First-principles data

baddeleyite (ZrO₂), C-on-O substitution paired with a C-on-O substitution, q = +2, 3-fold coordinated O site, host O–Zr bond lengths 2.05–2.16 Å by r2SCAN → Bader charge of one Zr atom 2.3 Å from the defect center 2.56 e, O Bader charge (mean of 3 atoms, 2.7 Å from defect centre) -1.34 e, Bader charge of one Zr atom 2.9 Å from the defect center (lower value of the 2 types at that distance) 2.61 e, q_Bader(Zr) for one atom 2.9 Å from the defect center (higher of 2 distinct values at this distance) 2.67 e, O Bader charge (mean of 2 atoms, 2.9 Å from defect centre) -1.28 e, Zr Bader charge (mean of 2 atoms, 3.0 Å from defect centre) 2.63 e
orthorhombic Hf0.5Zr0.5O2 between TiN(111) electrodes, Zr atom (bonded to 7 O at 2.02 to 2.36 Å; 5.3 Å into the orthorhombic Hf0.5Zr0.5O2 from the electrode's outer plane that the polarization points away from) (the higher in binding energy of 2 such) in a stack by r2SCAN (remark: one small model of the interface; the stack's own moments are left out) → ground-state net Bader charge on the zirconium atom 2.68 e
cubic Si in Fd3̄m, substitutional Zr solute on the Si site at a coherent (111) twin boundary, charge state 0 by r2SCAN (VASP) → Q_Bader(Zr), site nearest the fault plane 1.4 e, minimum Zr–Si separation for the site nearest the fault plane 2.591 angstrom, Zr off-site displacement (site nearest the fault plane) 0.04 angstrom, Bader charge of Zr far from the fault 1.4 e, shortest Zr–Si bond length far from the fault 2.546 angstrom, Zr off-site displacement (far from the fault plane) 0.89 angstrom
monoclinic HfZrO₄ in Pc, vacant Zr site paired with interstitial H, polar orthorhombic phase, Hf and Zr in alternate (001) planes, charge -1, atom: Zr with 6 O at 2.00 to 2.27 Å, 3.7 Å from the defect by r2SCAN → net Bader charge on Zr in the ground state 2.63 e, Bader charge difference Δq of Zr (defective minus pristine crystal) -0.04 e
Cu in Fm-3m, Zr on Cu's site, 108-site supercell by r2SCAN → Zr Bader charge 1.51 e, minimum Zr-Cu distance 2.63 angstrom, off-center displacement of Zr 0.00 angstrom, number of atoms in the first coordination shell around Zr 12, V_rel 11.6 Å³, one-third of the trace of the elastic dipole tensor 11.8 eV
zircon-type ZrSiO₄, interstitial H, charge +1, atom: Zr with 8 O at 2.09 to 2.49 Å, 2.9 Å from the defect by r2SCAN → net Bader charge on Zr in the ground state 2.75 e, Bader charge difference Δq of Zr (defective minus pristine crystal) 0.00 e
orthorhombic-phase Hf₀.₅Zr₀.₅O₂ layer contacted on both sides by W(001), with oxygen added at 6.0 atoms nm⁻², Zr atom (bonded to 7 O at 2.08 to 2.60 Å; 3.4 Å from the defect's centre; 2.9 Å into the orthorhombic Hf0.5Zr0.5O2 from the electrode's outer plane that the polarization points towards) at H on O's site (1.1 Å outside the electrode's outer plane that the polarization points towards) in a stack by r2SCAN (remark: one small model of the interface; the stack has a lower, rebuilt form; includes a wider rearrangement of the stack) → ground-state net Bader charge on the zirconium atom 2.55 e, core-hole-induced increase in on-site electron occupation for bands within about 1 eV of EF 0.82
single interstitial Zr atom in a-WN, initially placed in the largest voids and relaxed, averaged over sites by r2SCAN (remark: a learned potential made the glass) → net atomic charge of Zr at its resting site from Bader analysis 2.08 e, Zr Bader volume at the local minimum 11.9 Å³, μ(Zr) at the equilibrium site 0.0 Bohr magnetons, nearest-neighbour distance from Zr at its equilibrium position 2.14 angstrom
bare Rh(111), Zr atom (bonded to 4 Cl, and to 4 Rh of the surface) of intact adsorbed ZrCl4, coverage 1.01 per nm² by r2SCAN on r2SCAN+rVV10 geometries → net Bader charge of the zirconium atom in the ground state 2.01 e, Bader atomic charge q(Zr) in the core-hole final state, hole charge counted 1.73 e, extra electrons in the adsorbate's Bader volumes with the core hole relative to the ground state (overestimate of charge transfer) 1.11
hexagonal AlN in P6₃mc, substitutional Zr on the Al site at the (101̄0) IDB*, charge state +1 by r2SCAN → Q_Bader(Zr), site nearest the fault plane 2.32 e, shortest interatomic distance from Zr at the site adjacent to the fault plane (closest site) 2.029 angstrom, Bader charge of Zr far from the fault 2.31 e, dNN(Zr) far from the fault 2.035 angstrom
Zr on Ta's site in amorphous Ta4N5, mean over sites by r2SCAN (remark: a learned potential made the glass) → net Bader charge of Zr 2.02 e, volume assigned to zirconium by Bader partitioning of the charge density 11.9 Å³, local moment on the Zr atom 0.0 Bohr magnetons, shortest interatomic distance from Zr 2.13 angstrom
SiO₂(101) (α-cristobalite, single SiOH: 4.9 nm⁻²), Zr atom (in C6H17N2OZr; bonded to 2 N and O, and to 2 O of the surface) of the adsorbed product of the step O-Zr(NEtMe)3* + H2O → O-Zr(NEtMe)2(OH)* + HNEtMe (earlier: Zr(NEtMe)4 binds at O-H and loses NEtMe as HNEtMe), adsorbed at an areal density of 0.61/nm² by r2SCAN on r2SCAN+rVV10 geometries (remark: the product may have lower forms) → net Bader charge of the zirconium atom in the ground state 2.49 e, Bader atomic charge q(Zr) in the core-hole final state, hole charge counted 2.46 e, extra electrons in the adsorbate's Bader volumes with the core hole relative to the ground state (overestimate of charge transfer) 0.22